With HSE, we obtain for a pair made of fluorine in an interstitial position and oxygen-site fluorine in InGaZnO4 (IGZO) (P2/m, No. 10) (Ga and Zn ordered in rows, charge +1, spin 1/2, on the O site with 2 Ga and 2 Zn at a mean 1.99 Å, about C1 symmetry, nucleus: Zn with 5 O at 1.96 to 2.13 Å, 2.13 Å from the atom with the most spin) (remark: the isotropic part lacks core polarization) a principal ⁶⁷Zn hyperfine value (smallest in size) of -22.4 MHz, a principal ⁶⁷Zn hyperfine value (middle in size) of -24.9 MHz and a principal ⁶⁷Zn hyperfine value (largest in size) of -26.4 MHz. Calculations on C at a vacancy trap on the Ni sublattice of NiAl (nickel monoaluminide) (Pm-3m, No. 221) (C with 1 Ni and 4 Al neighbors, incl. Ni vacancy formation, μ_C from CH4 with H2 as product, μ_Ni from pure Ni) with r²SCAN (remark: not checked against measurements) yield a solution energy (without zero-point energy) of 5.13 eV and a solution energy (with zero-point energy) of 4.57 eV. With LAK on r2SCAN geometries, we obtain for an H atom (neighbours Ga at 1.59 Å (which has 3 O), Zn at 1.72 Å (4 O); nearest O at 2.29 and 2.48 Å) at an O vacancy holding one H (charge 0; as H on metal; the missing O was bonded to 1 Ga and 3 Zn; nearest metals Zn at 1.6 Å, Zn at 1.7 Å, Zn at 1.8 Å, Zn at 3.5 Å and Zn at 3.5 Å) in amorphous phase of In-Ga-Zn-O with 1:3:6 cation stoichiometry (remark: a learned potential made the glass; this form is never the stable one in HSE06) a net s spin on the atom (in its PAW sphere) of 0.004 electrons. With r2SCAN+rVV10, we obtain for CH3F on fluorinated α-Al2O3(0001) with 15.3 bridging F/nm² (coverage 0.73 × 10¹⁴ cm⁻², molecular state) a shortest nonbonded distance from adsorbate F to surface Al of 3.15 Å, a largest change in C-F bond length on adsorption of 0.007 Å and a largest change in C-H bond length on adsorption of -0.001 Å. Calculations on the reaction Rh(acac)(cod)* + H* → Rh(cod)* + Hacac* on Rh(111) (Hacac: acetylacetone (enol), acac: acetylacetonate, cod: 1,5-cyclooctadiene) with r2SCAN+rVV10//rev-vdW-DF2 (remark: the same calculation in rev-vdW-DF2 missed its lab check; the path may rise further; a lower path, on which other bonds change too, may exist; only an estimate, as no saddle converged; the slab's lower magnetic state isn't used) yield an activation barrier from the separately adsorbed reactants of 1.81 eV. Calculations on Ge on Co's site at the basal ⟨a⟩ edge dislocation in Co (P63/mmc) (Burgers vector 1/3⟨11-20⟩, line along ⟨1-100⟩, glide plane (0001), one defect per 8.7 Å of line) with RPBE (remark: the same calculation in r2SCAN missed its lab check in other metals) yield a binding energy to the dislocation (positive if they attract) of 0.14 eV. With HSE06 ΔSCF on r2SCAN+rVV10 geometries, we obtain for a C atom (in CF2; bonded to 2 F, and to O and Si of the surface) of reacted CF2 (inserted into a surface Si-O bond) on dried amorphous SiO2, with strained, exposed Si and 1.4 free OH per nm² (coverage 0.69 per nm²) (remark: its lab check passed, but had no case like this; one small patch, and a learned potential made the glass; the surface is metastable, as it has a lower form; other products may be lower) a core-level C 1s binding energy (from the vacuum level of the adsorbate-free surface, calibrated to one measured line) of 296.73 eV. With scalar-relativistic MP2, we obtain for a pair of neutral He and Tl atoms in vacuum (lowest electronic state found, head-on collision, vs. center-of-mass energy) (remark: not checked against measurements) a distance of closest approach (at 300 eV) of 0.4906 Å, a distance of closest approach (at 1000 eV) of 0.3106 Å and a distance of closest approach (at 3000 eV) of 0.1883 Å. With r2SCAN ΔSCF on r2SCAN+rVV10 geometries, we obtain for a surface Hf atom (bonded to 6 O, and to N of the adsorbate; 1.8 Å below the adsorbate-free surface's top heavy atom; one of 2 alike) beside reacted Hf(NMe2)4 (split into C6H18HfN3 (on Hf and O) and C2H7N (with H from the slab, with no bond to the surface)) on hydroxylated monoclinic HfO2(-111) surface (2.3 terminal OH/nm², 2.3 bridging OH/nm²) (surface coverage 0.76 nm⁻²) (remark: its lab check passed, but had no case like this; its calibration, in a metal, may not carry over; other products may be lower; less sure for a transition metal in a compound) a core-level Hf 4f7/2 binding energy (from the vacuum level of the adsorbate-free surface, calibrated to one measured line) of 21.29 eV. Calculations on the bond scission CH3OH(a) → CH3O(a) + H(a) on Mo(110) with an ethylbenzene adlayer of 1.7 molecules/nm² (1.75 nm² cell, PhEt: ethylbenzene) with RPBE//rev-vdW-DF2 (remark: the search may have missed a lower arrangement of the layer) yield a reverse activation barrier from the separately adsorbed products of 1.68 eV. With RPBE ΔSCF on r2SCAN+rVV10 geometries, we obtain for a Ti atom (bonded to 4 Cl, and to O of the surface) of intact adsorbed TiCl4 on O/TiN(111) (1 ML in bulk-continuation N sites, 1/3 of the O present as OH) (surface coverage 1.08 nm⁻²) (remark: not checked against measurements; an idealized termination; less sure for a transition metal in a compound) a core-level Ti 2p3/2 binding-energy shift (relative to Ti bonded to 4 Cl in gaseous TiCl4, after adding the adsorbate-free surface's work function) of -5.24 eV. Calculations on a pair made of nitrogen in an interstitial position and carbon-site chlorine in 4H-silicon carbide (4H polytype, charge state 0, point group Cs) with r²SCAN yield a mean distance from N to 2 Si neighbours (for the defect's N) of 1.695 Å and a net spin moment of 0 μB. Calculations on an O vacancy near the interface of GeO2 on Ge(001) (0.6 Å into the amorphous GeO2 from interface 1, total charge 0, reaction: Ge-Ge + HF → Ge-F + H-Ge) with RPBE (remark: one path at one site in one model; the bonds that change differ from those named; may include a change elsewhere in the stack; not checked against measurements) yield a forward barrier of 0.72 eV. Calculations on a vacant N lattice site in beta-silicon nitride (P6_3/m, No. 176) (N Wyckoff position 6h, defect charge: +1) with HSE06 (partly with r2SCAN force constants) + T-matrix (remark: not checked against measurements; the defect's scattering is probably a little low; a weak resonance can come from the cell's size; this method makes the pure crystal's conductivity far too high; a lower structure may have been missed; this charge state may not be the stable one) yield a resonant phonon-scattering frequency of 3.2 THz. With r2SCAN-D4//ωB97X-D3(BJ), we obtain for gaseous SiI2 (name: diiodosilylene) (remark: this method's mean absolute error is over its lab check's limit) a vertical ionization energy of 8.69 eV. Calculations on the step TiHBr3* + H* → TiBr3* + H2* on the Al-terminated γ-TiAl(110) surface with rev-vdW-DF2 (remark: this method missed its lab check; the saddle is only one stage's, and another may be higher; a lower path, on which other bonds change too, may exist; DFT didn't follow the whole path) yield an activation barrier from the separately adsorbed reactants of 1.47 eV.